We ran DFT (PBEsol) on Al2AsIn2Sb3 [Imm2] (1 GPa) and found that its volume is 24.2 Å³ per atom.